Q: What does PBEsol give for the band of the Hf-Cl stretch of Cl bonded to Hf (the lower in wavenumber of 2 such; one mode per cell) at the reacting site after the step HfCl4 → HfCl3* + Cl* on bare bixbyite In2O3(111) (1.8 nm² cell) (remark: not checked against measurements; the product may have lower forms)?
A: The infrared intensity (per cell, field normal to the surface) is 21 km/mol.

Q: What does r2SCAN give for Bi on the Al site in ScAl [Pm-3m]?
A: The Bader charge of Bi is -1.59 e, the magnetic moment of Bi is 0 μB, the relaxation volume is 12.8 Å³, the shortest Bi-Sc distance is 2.98 Å and the shortest Bi-Al distance is 3.45 Å.

Task: estimate the HSE06 result for O on P's site next to Si on In's site in zinc-blende InP [F-43m] (in its lowest form at each charge).
Answer: relaxation volume (charge 0) -33.2 Å³, slope of the formation energy with tensile biaxial strain in the (001) plane (charge 0, minimum over orientations) 62 meV/%, slope of the formation energy with tensile biaxial strain in the (001) plane (charge 0, maximum over orientations) 277 meV/%, slope of the formation energy with tensile strain under uniaxial stress along [110] (charge 0, minimum over orientations) -3 meV/% and slope of the formation energy with tensile strain under uniaxial stress along [110] (charge 0, maximum over orientations) 158 meV/%

Task: estimate the RPBE ΔSCF on r2SCAN+rVV10 geometries result for a Si atom (bonded to 4 O) of intact adsorbed Si(OEt)4 on Mo(110)-(2×1)-O (θ = 1/2, 3-fold hollow sites) (0.89 nm⁻² coverage) (remark: its lab check passed, but had no case like this; at best metastable, as a reacted form is lower).
Answer: core-level Si 2p3/2 binding energy (from the Fermi level, calibrated to one measured line) 102.89 eV

Q: What does r2SCAN give for a substitutional H on an O site in amorphous indium tantalum oxide (In/Ta = 5/1) (over 6 sampled electron-trap-capable sites, EC − EF = 0 eV) (remark: a learned potential made the glass; not checked against measurements; single trapped electrons weren't searched, and may be lower in hybrids)?
A: The share of sites whose stable charge is +1 is 100 %.

Q: What does HSE06 on r2SCAN geometries give for an O atom (bonded to 1 In and 3 Zn; 3.62 Å from the defect) at interstitial H (charge -1; as a hydroxyl; nearest metals Zn at 2.5 Å, Zn at 2.6 Å, Ga at 2.7 Å, In at 2.7 Å and In at 2.8 Å) in a-InGaZnO (In:Ga:Zn = 5:1:6) (remark: such values missed their lab check; a learned potential made the glass; it may ionize in a larger cell; metals trap two of the electrons, and in HSE06 such forms are almost never as stable as charge +1; includes a lasting rearrangement of the glass)?
A: The quadrupole coupling C_Q of ¹⁷O is -2.57 MHz.

Q: What does HSE06 at r2SCAN's lattice give for O on C's site next to interstitial H in 3C-SiC [F-43m] (3C polytype, charge +1, C2v symmetry, local vibrational mode: the 3rd highest of 3) (remark: may lie within the host's longitudinal optical band)?
A: The harmonic wavenumber (90-site cell, one k-point) is 1009 cm-1.

Q: What does r2SCAN on HSE06 geometries give for S on Si's site next to interstitial F in diamond cubic Si [Fd-3m] (charge 0, spin 1/2, about Cs symmetry, nucleus: Si with 1 S at 2.31 Å and 3 Si at 2.33 to 2.36 Å, 3.96 Å from the atom with the most spin) (remark: probably depends on the cell's size; sensitive to the k-mesh; the isotropic part lacks core polarization)?
A: The isotropic ²⁹Si hyperfine coupling a is -11.9 MHz and the axial ²⁹Si hyperfine coupling b (A∥ = a + 2b) is -5.95 MHz.

Task: estimate the r2SCAN result for a Zn atom (bonded to 4 O at 1.91 to 2.09 Å) in amorphous gallium-zinc oxide (1:1 Ga:Zn) (quenched sample no. 3, free of defects) (remark: such values missed their lab check; a learned potential made the glass; the sign means little, as η is near 1).
Answer: quadrupole coupling C_Q of ⁶⁷Zn 23.1 MHz and field-gradient asymmetry η 0.97

Q: What does rev-vdW-DF2 give for the reaction Ru(cymene)(chd)* → Ru(cyclo[C(CH(CH3)2)CHCHC(CH2)CHCH])(chd)* + H* on Ru(0001) precovered with 7.5 O per nm² (1.59 nm² cell, chd: 1,3-cyclohexadiene, cymene: p-cymene) (remark: this method missed its lab check on clean surfaces' barriers; it binds differently on the clean surface)?
A: The energy of the transition state less that on the clean surface, both relative to the gas is 0.85 eV.

Task: estimate the optB88-vdW//rev-vdW-DF2 result for Cu(hfac)(cod) adsorbed on Al/Cu-terminated η2-CuAl(001) (axes b < c < a) (cod: 1,5-cyclooctadiene, hfac: hexafluoroacetylacetonate) (remark: the same calculation in rev-vdW-DF2 missed its lab check; an adsorbed state has a lower form, perhaps behind a barrier; some starts fell apart, so it may be short-lived).
Answer: adsorption energy (negative if bound) -3.63 eV and formation energy (against Cu(s), CH4(g), H2O(g), HF(g) and H2(g)) 13.93 eV

Task: estimate the TASK result for an O vacancy close to the o-Hf₀.₅Zr₀.₅O₂(100)/a-Al₂O₃ heterointerface (0.0 angstroms inside the Al₂O₃ (amorphous) from interface 1) (remark: one site in one model; a lower structure may be missing; the same calculation in HSE06 missed its lab check).
Answer: transition level above valence band of orthorhombic Hf0.5Zr0.5O2 (+2/+1) 3.91 eV

Q: What does LAK on r2SCAN geometries give for an O atom (of a hydroxyl; neighbours In at 2.09 Å (which has 6 O), In at 2.19 Å (5 O); H at 0.976 Å; 0.98 Å from the defect) at interstitial H (charge +1; as a hydroxyl; nearest metals Zn at 2.5 Å, In at 2.6 Å, In at 2.6 Å, In at 3.3 Å and Zn at 3.4 Å) in a-InGaZnO (In:Ga:Zn = 4:1:1) (remark: such values missed their lab check; a learned potential made the glass; the sign means little, as η is near 1)?
A: The quadrupole coupling C_Q of ¹⁷O is -6.73 MHz and the field-gradient asymmetry η is 0.85.

Task: estimate the RPBE at r2SCAN's lattice result for a vacancy of Ga next to interstitial H in zinc-blende GaP [F-43m] (charge -2, C3v symmetry, local vibrational mode: the highest of 3, mainly a stretch of P-H).
Answer: harmonic wavenumber (64-site cell, one k-point) 2271 cm-1

Task: estimate the r2SCAN+rVV10 result for the reaction Si-C + CH3OH → Si-OCH3 + H-C of one molecule with one Si-C bond in hydrogenated amorphous silicon carbide (SiC:H) with 42% H (modelled as Si40C44H60) (at one 1.91 Å bond picked for a low transition state, with the attacked Si bonded to 1 H and 3 C, and the leaving C to 1 H and 3 Si at angles of 101°, 103° and 131° to the bond, before the molecule comes) (remark: the glass is a bond-switching model).
Answer: Bader charge of the attacked Si 2.72 e and Bader charge of the leaving C -2.05 e

Q: What does PBE0-D3(BJ)//ωB97X-D3(BJ) give for the pre-reaction complex of the gas-phase oxidative addition PtCl₂(CO) + HBr → PtHBrCl₂(CO) (spin multiplicity 1) (remark: not checked against measurements)?
A: The enthalpy at 298 K relative to the separated reactants is -88.3 kJ/mol.

Task: estimate the LDA on r2SCAN+rVV10 geometries result for a shorted FeCAP made of (001)-oriented Pca21 Hf₀.₅Zr₀.₅O₂ and (111)-oriented, titanium-terminated TiN electrodes (8 cation planes thick, ordered alloy, rock-salt TiN strained to fit the film, abrupt single-domain model, polarization counted from cubic fluorite, with Nb in place of all the outermost cations and 1/2 O added for each outermost cation at its top interface, polarized away from the top interface) (remark: not checked against measurements; the film became distorted at an interface; the reference film became distorted at an interface).
Answer: shift of the top interface's electron barrier from the stoichiometric interface's 0.65 eV

Q: What does r2SCAN with half a core hole give for an O atom (neighbours Ga at 1.85 Å (which has 4 O), Ga at 1.86 Å (4 O), In at 2.18 Å (6 O)) in amorphous indium-gallium oxide (1:5 In:Ga) (no defects, quench #6, broadening = 1 eV, energy calibrated to expt. ZnO peak) (remark: not checked against measurements; a learned potential made the glass)?
A: The peak cross-section of the O K-edge absorption (1st of 2 peaks) is 1.09 Mb and the peak cross-section of the O K-edge absorption (2nd of 2 peaks) is 0.44 Mb.

Task: estimate the rev-vdW-DF2 result for the reaction CoCp(CO)2* → CoCp(CO)* + CO* on Co/Si-terminated CoSi(100) precovered with 6.4 Cl per nm² (periodic surface cell of 1.56 square nanometres) (remark: this method missed its lab check on clean surfaces' barriers; the barrier may be too high, as the path starts above the reactants' lowest state).
Answer: energy of the transition state less that on the clean surface, both relative to the gas 1.62 eV

Q: What does r2SCAN give for a Ga atom (bonded to 5 O; to 4 O without the defect; 3.19 Å from the defect) at an O vacancy (charge 0; the missing O was bonded to 1 Ga and 3 Zn; nearest metals Zn at 1.4 Å, Zn at 1.8 Å, Zn at 1.8 Å, Ga at 3.2 Å and Zn at 3.2 Å) in amorphous gallium-zinc oxide (1:2 Ga:Zn) (remark: not checked against measurements; a learned potential made the glass; includes a lasting rearrangement of the glass; with the core hole its sign may differ)?
A: The initial-state Ga 1s binding-energy shift (relative to its element's mean in the defect-free film) is 0.20 eV and the initial-state Ga 1s binding-energy shift (relative to the same atom without the defect) is 0.37 eV.

Task: estimate the PBEsol result for the band of the symmetric N-H stretch of weakly hydrogen-bonded NH2 bonded to Hf and Si (mixed with the symmetric N-H stretch of weakly hydrogen-bonded NH2 bonded to Si; one mode per cell) at the reacting site after the step N-H* + HfCl4 → N-HfCl3* + HCl on amorphous Si3N4 with 4.3 NH2 and 4.3 NH per nm² (1.2 nm² cell) (remark: such values missed their lab check in r2SCAN+rVV10; one small patch, and a learned potential made the glass; the product may have lower forms).
Answer: harmonic wavenumber 3358 cm-1

Q: What does ωB97M-V/C-PCM//B3LYP-D4 give for H₃O⁺-mediated Si–N hydrolysis in the SiN_x cluster model SiF₃-NHSiH₃ in aqueous acid (1 M etchant, 2 more waters treated explicitly, associative channel) (remark: this method missed its lab check)?
A: The Gibbs energy of the reactant complex relative to the separated reactants (25 °C) is 40.7 kJ/mol, the Gibbs energy of the first transition state relative to the separated reactants (Si-O forms, 25 °C) is 58.4 kJ/mol, the Gibbs energy of the first intermediate relative to the separated reactants (adduct, 25 °C) is 62.5 kJ/mol, the Gibbs energy of the second transition state relative to the separated reactants (H transfer, 25 °C) is 55.5 kJ/mol, the Gibbs energy of the second intermediate relative to the separated reactants (adduct, 25 °C) is 6.6 kJ/mol and the Gibbs energy of the third transition state relative to the separated reactants (Si-O forms, 25 °C) is 17.6 kJ/mol.

Q: What does PBEsol give for randomly placed Si atoms on Co sites in Co2Si [Pnma] (12.0 per 100 lattice sites, or 18% of the Co sites, begun with parallel moments) (remark: any ferromagnetism of this host is weak, and may not be real; a cell changed shape, which a film might not allow)?
A: The mean size of an atom's magnetic moment is 0.03 μB and the largest size of an atom's magnetic moment is 0.34 μB.

Q: What does HSE06 give for an O vacancy with added NH near the interface of Al2SiO5 on GaN(0001) (0.8 Å into the amorphous Al2SiO5 from interface 1, the Ga face, (0001), of GaN against Al2SiO5) (remark: one site in one model; this method missed its lab check)?
A: The transition level above valence band of GaN (+2/0) is 1.15 eV.